1. amorphous InGaZnO4 of low density (5.53 g/cm³), In atom (with a share of the trapped electrons; neighbours O at 2.13, 2.19, 2.20 and 2.31 Å; nearest metal Zn at 2.52 Å; 3.7 Å from the defect) at an O vacancy holding one H (charge -1; as H on metal; the missing O was bonded to 1 In, 2 Ga and 1 Zn; nearest metals Ga at 1.8 Å, In at 2.5 Å, Ga at 2.5 Å, Zn at 2.7 Å and Zn at 2.9 Å): HSE06 ΔSCF on r²SCAN geometries (remark: not checked against measurements; a learned potential made the glass; it may ionize in a larger cell; metals trap two of the electrons, and in HSE06 such forms are almost never as stable as charge +1; includes a lasting rearrangement of the glass; without the cell's charged background, about 0.2 eV higher per unit of positive charge) In 3d core-level shift (CLS) from the mean In binding energy in the pristine film -1.35 eV
2. non-crystalline In–Ga–Zn oxide with [In]:[Ga]:[Zn] = 5:1:6, In atom (with a share of the trapped electrons; neighbours O at 2.08, 2.12 and 2.17 Å; nearest metal Zn at 2.58 Å; 1.5 Å from the defect) at an O vacancy (charge 0; the missing O was bonded to 1 In and 3 Zn; nearest metals In at 1.5 Å, Zn at 1.8 Å, Zn at 1.9 Å, Zn at 2.6 Å and Zn at 3.0 Å): LAK ΔSCF on r²SCAN geometries (remark: not checked against measurements; a learned potential made the glass) In 3d core-level shift (CLS) from the mean In binding energy in the pristine film -0.32 eV
3. amorphous indium-zinc oxide (1:1 In:Zn), In atom (neighbours O at 2.06, 2.10, 2.11, 2.14 and 2.17 Å; nearest metal Zn at 3.03 Å; 2.34 Å from the defect) at an O vacancy (charge +2; the missing O was bonded to 4 In; nearest metals In at 2.3 Å, In at 2.3 Å, In at 2.3 Å, In at 2.5 Å and In at 3.3 Å): r²SCAN ΔSCF (remark: not checked against measurements; a learned potential made the glass; the structure isn't a minimum in HSE06; includes a lasting rearrangement of the glass; without the cell's charged background, about 0.2 eV higher per unit of positive charge) In 3d core-level shift (CLS) from the mean In binding energy in the pristine film -0.25 eV
4. In₂O₃ (amorphous), In atom (neighbours O at 2.05, 2.14, 2.15, 2.35 and 2.55 Å; H at 1.84 Å; nearest metal In at 3.18 Å; 1.84 Å from the defect) at interstitial H (charge -1; as H on metal; nearest metals In at 1.8 Å, In at 2.0 Å, In at 2.8 Å, In at 3.2 Å and In at 3.3 Å): r²SCAN ΔSCF (remark: not checked against measurements; a learned potential made the glass; usually not the lowest form at this charge; without the cell's charged background, about 0.2 eV higher per unit of positive charge) In 3d core-level shift (CLS) from the mean In binding energy in the pristine film -0.01 eV
5. ZB InP, Mg_In defect, charge -1, atom: In with 4 P at 2.53 to 2.57 Å, 4.1 Å from the defect: PBEsol ΔSCF on r²SCAN geometries (remark: such values missed their lab check, which had only other elements; one k-point can split like atoms by about 0.3 eV) In 3d core-level shift (CLS) referenced to the ideal bulk crystal -0.26 eV
6. non-crystalline In–Ga–Zn oxide with [In]:[Ga]:[Zn] = 3:2:1, metal atom (of those within 4 Å) whose 1s level changes most at interstitial H (charge +1): HSE06 ΔSCF on r²SCAN geometries (remark: not checked against measurements; a learned potential made the glass; without the cell's charged background, about 0.2 eV higher per unit of positive charge; some sites include a lasting rearrangement of the glass) mean shift in In 3d core-electron binding energy (ΔCEBE) across 4 sites where the atom is indium, measured from that element's average in the defect-free film 0.29 eV, min. ΔBE(In 3d) (4 In sites, vs. mean In BE of the defect-free film) 0.03 eV, ΔBE(In 3d) relative to the In mean in the defect-free film (max of 4 In sites) 0.72 eV
7. amorphous indium-gallium oxide (3:1 In:Ga), In atom (neighbours O at 2.07, 2.07, 2.12, 2.18 and 2.34 Å; nearest metal In at 3.08 Å; 3.35 Å from the defect) at interstitial H (charge +1; as a hydroxyl; nearest metals Ga at 2.3 Å, In at 2.6 Å, In at 2.8 Å, In at 3.0 Å and In at 3.0 Å): HSE06 ΔSCF on r²SCAN geometries (remark: not checked against measurements; a learned potential made the glass; without the cell's charged background, about 0.2 eV higher per unit of positive charge) In 3d core-level shift (CLS) from the mean In binding energy in the pristine film 0.17 eV
8. non-crystalline In–Ga–Zn oxide with [In]:[Ga]:[Zn] = 2:1:1, In atom (with a share of the trapped electrons; neighbours O at 2.15, 2.20 and 2.36 Å; nearest metal Ga at 2.71 Å; 1.49 Å from the defect) at an O vacancy (charge 0; the missing O was bonded to 1 In and 2 Ga; nearest metals In at 1.5 Å, Ga at 1.7 Å, Ga at 2.8 Å, Zn at 3.2 Å and Zn at 3.3 Å): r²SCAN ΔSCF (remark: not checked against measurements; a learned potential made the glass) In 3d core-level shift (CLS) from the mean In binding energy in the pristine film -0.11 eV